Simulation summary

Calculations on Ca2VN3 [C2/c] (same cell size and shape as Ca2NbN3) with HSEsol yield a lowest zone-centre optic mode frequency (negative when imaginary) of -296.2 cm-1.